{"formula": "Zn2Cu4Y(1 0 0) slab", "sg": "I4/mmm, tetragonal", "case": "slab thickness = 15.9 Å", "xc": "PBEsol", "theoretical band-gap energy [eV]": 0.00}